We ran r2SCAN+rVV10 on C8H15Cl3N2O4 [P2_1] and found that its electrons per atom (filled shells, C 2p) is 2.6, its band centre from the valence band top (filled shells, C 2p) is -4.70 eV, its electrons per atom (filled shells, H 1s) is 0.6, its band centre from the valence band top (filled shells, H 1s) is -5.32 eV, its electrons per atom (filled shells, O 2p) is 4.7 and its band centre from the valence band top (filled shells, O 2p) is -2.47 eV. When KTl2RuBr8 [P2/m] is calculated with r2SCAN+rVV10, the interband ε2 (3 eV) is 1.7 and the interband ε2 (5 eV) is 2.3. When HfTa4Mn5 [P4/mmm] is calculated with r2SCAN, the unscreened plasma energy of free electrons is 4.24 eV, the least unscreened plasma energy over polarisations is 3.71 eV, the lowest plasmon is 21.97 eV, the sunlight absorbed by an opaque piece is 44 %, the daylight through a 10 nm film is 12 % and the width of hyperbolic range is 0.00 eV. We ran r2SCAN+rVV10 on ThNBr [P4/nmm] and found that its distance to the next valence band is 0.51 eV. We ran r2SCAN on Ag3Cd2PuO6 [C2/m] and found that its net magnetic moment is 0.00 μB/atom. We ran HSE06 on calcium dioxide [C2/c] and found that its theoretical band gap is 5.30 eV. We ran r2SCAN+U on Li2NpSnBr8 [P-1] and found that its theoretical band gap is 1.05 eV. We ran r2SCAN+rVV10 on FrNpTe2 [P6_3/mmc] and found that its other spins edge below the valence band top is 1.13 eV and its other spins edge above the conduction band bottom is 0.42 eV. When molybdic oxide [Pc] is calculated with r2SCAN+rVV10, the electrons per atom (filled shells, Mo 4d) is 3.3, the band centre from the valence band top (filled shells, Mo 4d) is -4.67 eV, the electrons per atom (filled shells, O 2p) is 4.7 and the band centre from the valence band top (filled shells, O 2p) is -2.97 eV. When Ba3Ir2O7 [I4/mmm] is calculated with r2SCAN, the bulk modulus is 140 GPa. When Ga3ZrCl7 [Cm] is calculated with r2SCAN, the r2SCAN gap without the coupling is 2.55 eV. We ran r2SCAN on Hf3Zr2Ge3 [P63/mcm] and found that its states at the Fermi level is 0.41 per eV per atom. When SrAg2Se2 [R-3m] is calculated with r2SCAN + SOC, the valence spin splitting is 0.00 meV, the valence spin splitting coefficient α is 0.00 eV Å, the conduction spin splitting is 0.00 meV and the conduction spin splitting coefficient α is 0.00 eV Å. We ran r2SCAN+rVV10 on Cs2TeCl4F2 [I4/mmm] and found that its field gradient Vzz (Cl) is 14.0 ×10²¹ V/m², its field gradient's asymmetry (Cl) is 0.09, its quadrupole coupling size (Cl) is 27.7 MHz, its highest NQR line (Cl) is 13.9 MHz, its field gradient Vzz (F) is 9.51 ×10²¹ V/m² and its field gradient's asymmetry (F) is 0.00. We ran r2SCAN on Y3Ni4Sn4 [Immm] and found that its formation energy is -0.53 eV/atom. We ran r2SCAN on Mg4GaBi2 [P1] and found that its elastic constant (C45) is 2.5 GPa, its elastic constant (C46) is -2.5 GPa and its elastic constant (C56) is 3.5 GPa.